DFT results

| Crystal | System | Theory | Remark | Result |
|---|---|---|---|---|
| electron-attachment-induced fragmentation of vapor-phase MnOCl2 into MnOCl⁻ and neutral Cl | - | CCSD(T)//ωB97X-D3(BJ) | not checked against measurements; some of this molecule's thresholds have a large triples correction; spin-contaminated | thermodynamic threshold energy at 0 K 0.19 eV |
| Cr-substituted wurtzite AlN (41.7% cation-site substitution) | relaxed lattice parameters and positions (zero stress), one Al28Cr20N48 SQS, no configurational averaging | DFT (LDA) | the same calculation in HSE06 missed its lab check; an electronic state is unsure; a structure has almost no gap, so the k-mesh may be too coarse | calculated band gap (counting any defect levels) 0.0 eV |
| bare Mo(110) surface | reaction MoCl5 → MoCl4* + Cl* at a full inhibitor layer of 1-hexyne (bound by BuCCH → C6H9* + ½ H2; 5.9 per nm²), less one molecule per cell,, cell footprint 1.54 nm² | r²SCAN+rVV10 | not checked against measurements; other bonds change too; the inhibitors move aside, over an unknown barrier | ΔEr for forming the adsorbed products from the non-interacting reactants -2.17 eV |
| gaseous Ru(allyl)I | name: (allyl)iodoruthenium | B2GP-PLYP-D3(BJ)//ωB97X-D3(BJ) | not checked against measurements | ionisation energy (vertical) 8.07 eV; electron affinity (adiabatic) 2.00 eV |
| the gas-phase ion-pair formation e⁻ + NI → N⁺ + I⁻ + e⁻ | - | B2GP-PLYP-D3(BJ)//ωB97X-D3(BJ) | not checked against measurements | thermodynamic threshold energy at 0 K 13.10 eV |
| CH2NH adsorbed on Ni/Si-terminated NiSi(010) (axes b < a < c) | - | RPBE//rev-vdW-DF2 | the same calculation in rev-vdW-DF2 missed its lab check on binding energies | Gibbs free energy change on adsorption (harmonic) at 200 °C and 10 Pa -0.33 eV; Gibbs free energy change on adsorption (harmonic) at 300 °C and 10 Pa -0.05 eV; Gibbs free energy change on adsorption (harmonic) at 400 °C and 10 Pa 0.22 eV |
| amorphous InGaZnO4 | O atom (bonded to 2 In, 1 Ga and 1 Zn; 3.51 Å from the defect) at interstitial H (charge -1; as a hydroxyl; nearest metals Ga at 2.6 Å, Zn at 2.6 Å, Zn at 2.8 Å, In at 2.9 Å and In at 3.1 Å) | LAK on r²SCAN geometries | such values missed their lab check; a learned potential made the glass; metals trap two of the electrons, and in HSE06 such forms are almost never as stable as charge +1 | C_Q(¹⁷O) -1.76 MHz |
| an O vacancy in amorphous In-Ga-Zn oxide (In:Ga:Zn = 1:1:4) | 156-atom sample no. 4 | DFT-r2SCAN | a learned potential made the glass; not checked against measurements | average site energy over all O sites, referenced to the lowest-energy configuration found, q = +2, local relaxation only 1.63 eV; standard deviation of the energy over all O sites at charge +2, each only locally relaxed 0.58 eV |